DFT results

- Ru(10-10) surface of hcp Ru with one chemisorbed Al atom per cell, as-cut d12 = 0.78 Å, 92 Å² surface cell: r²SCAN d_Ru-Al (mean, added atom–substrate bonds) 2.54 Å
- amorphous In-Ga-Zn oxide (In:Ga:Zn = 10:1:1), O atom (bonded to 4 In at 2.22 to 2.29 Å), defect-free, quenched sample 3: r²SCAN with semicore states (remark: such values missed their lab check; a learned potential made the glass) nuclear quadrupole coupling constant C_Q of ¹⁷O -2.75 MHz
- P21/c Hf0.5Zr0.5O2, film constrained in plane to the (111) net of the polar phase, biaxially strained by -2%, own lowest-energy orientation, alloy modeled by one Hf16Zr16O64 SQS: HSE06 on r²SCAN+rVV10 geometries (remark: not checked against measurements; the monoclinic phase is strongly distorted) ΔE relative to the polar Pca2_1 film -21.0 meV per formula unit
- IGZO (P2/m), O–Si complex (O_i–Si_Ga), Ga and Zn ordered in rows, charge +1, on the O site with 1 Ga at 1.94 Å and 3 In at 2.21 to 2.23 Å, atom: Zn with 5 O at 1.94 to 2.41 Å, 3.1 Å from the defect: r²SCAN ground-state partial charge on zinc from Bader analysis 1.33 e, Zn Bader charge variation ΔQ with respect to the perfect lattice 0.00 e
- a single P adatom on Ir(111): GGA-PBEsol (remark: not checked against measurements) adatom adsorption energy, E_ads = E(slab+atom) − E(slab) − E(atom) -5.985 eV
- a-SiO2 terminated by OH at an areal density of 4.1 nm⁻², band of the bend of CH bonded to two C and Hf (the 5th highest in wavenumber of 6 such; 2 modes per cell) at the reacting site after the step O-H* + O-Hf(C5H5)(NMe2)2* → (O)2Hf(C5H5)(NMe2)* + HNMe2 (earlier: HfCp(NMe2)3 binds at O-H and loses NMe2 as HNMe2), 1.5 nm² surface cell: GGA-PBEsol (remark: such values missed their lab check in r2SCAN+rVV10; one small patch, and a learned potential made the glass; the product may have lower forms) mean harmonic wavenumber weighted by IR intensity 891 cm^-1
- Si(111) covered by 1 ML Cl (one per top Si atom), etch step (*Si)3SiCl + Cl(g) → (*Si)2SiCl2 + *Si• (Cl• breaking the Si-Si back bond), 1.15 nm² supercell: r²SCAN+rVV10 (remark: this method missed its lab check on barriers; its electronic state is in doubt; semilocal DFT tends to lower or remove radicals' barriers; the etchant has already bound at the start; the saddle may be that of another motion; without the halogen atom's spin-orbit coupling) saddle-point energy relative to the separated reactants -0.27 eV
- V_O defect in amorphous In-Ga-Zn oxide, In/Ga/Zn = 3/1/1, mean over samples: r²SCAN + transition-state theory (remark: a learned potential made the glass; not checked against measurements) log₁₀ Dq (cm² s⁻¹), q = +2, at 100 °C -18.5, log₁₀ Dq (cm² s⁻¹), q = +2, at 200 °C -15.0, log₁₀ Dq (cm² s⁻¹), q = +2, at 300 °C -12.7, log₁₀ Dq (cm² s⁻¹), q = +2, at 400 °C -11.1
- gas-phase ion-pair formation e⁻ + SiMe2(NHMe) → SiMe(NHMe)⁺ + CH3⁻ + e⁻: CCSD(T)//ωB97X-D3(BJ) (remark: not checked against measurements) thermochemical threshold at 0 K 9.71 eV
- (0001)-oriented β-Si3N4 with surface concentrations of 6.0 × 10¹⁴ NH2/cm² and 6.0 × 10¹⁴ NH/cm², Hf atom (in C4H15HfN4; bonded to 3 N, and to 2 N of the surface) of the adsorbed product of the step N-Hf(NMe2)3* + N2H4 → N-Hf(NMe2)2(NHNH2)* + HNMe2 (earlier: Hf(NMe2)4 binds at N-H and loses NMe2 as HNMe2), surface coverage 0.67 nm⁻²: HSE06 ΔSCF on r²SCAN+rVV10 geometries (remark: not checked against measurements; the product may have lower forms; less sure for a transition metal in a compound) ΔEb(Hf 4f7/2) with respect to Hf with 4 N nearest neighbors in gaseous Hf[N(CH3)2]4 -1.14 eV
- fcc Cu Σ9 (221)[1-10] symmetrical tilt grain boundary with Mo impurity, X_Cu substitutional at the GB, distance to GB plane 2.2 Å, one X atom per 0.77 nm²: r²SCAN (remark: this method missed its lab check) segregation energy relative to a substitutional site in bulk Cu (negative = favorable segregation) -0.07 eV
- gas-phase abstraction Al(CH3CH(CH3)O)(CH3)2 + OH → Al(CH3CH(CH3)O)(CH2)(CH3) + H2O: PW6B95-D3(BJ)//ωB97X-D3(BJ) ΔHr(T = 298 K) -73.8 kJ mol⁻¹
- reaction Al(iPr-amd)I* → Al(iPr-amd)* + I* on Al-terminated θ-CuAl2(001), iPr-amd: N,N'-diisopropylacetamidinate: harmonic transition-state theory on r²SCAN+rVV10//rev-vdW-DF2 (remark: the same calculation in rev-vdW-DF2 missed its lab check on barriers) log10 kf(200 °C) in s⁻¹ 10.0, log10 kf(300 °C) in s⁻¹ 10.4, log10 kf(400 °C) in s⁻¹ 10.8, log₁₀(k_−1/s⁻¹), reverse step, per site with θ = 1 for each reacting adsorbate, T = 300 °C 9.4
- SiH2Br(ads) → SiH2(ads) + Br(ads) on Si-terminated TaSi2(10-12): harmonic transition-state theory on r²SCAN+rVV10//rev-vdW-DF2 (remark: the same calculation in rev-vdW-DF2 missed its lab check on barriers) log10 kf(200 °C) in s⁻¹ 9.9, log10 kf(300 °C) in s⁻¹ 10.4, log10 kf(400 °C) in s⁻¹ 10.7, log₁₀(k_−1/s⁻¹), reverse step, per site with θ = 1 for each reacting adsorbate, T = 300 °C 5.3
- Zn and Zr co-doped wurtzite GaN (8.33% and 8.33% of cation sites, respectively), relaxed lattice parameters and positions (zero stress), one Ga40Zn4Zr4N48 SQS, no configurational averaging: GGA-PBEsol (remark: the same calculation in r2SCAN+rVV10 missed its lab check) ion-clamped dielectric constant perpendicular to c 6.28, electronic contribution-only relative permittivity ε∞,33, 3 ∥ c 6.55
- Σ13(431)[-111] STGB in bcc W: GGA-PBEsol (remark: the same calculation in r2SCAN missed its lab check) grain boundary energy per unit area 2.451 J m⁻²